SnGe (space group Imm2), shear strain of +3.38% between the [010] and [100] directions by DFT (PBEsol) -> strain energy per atom 2.424 meV atom⁻¹, shear stress 0.802 GPa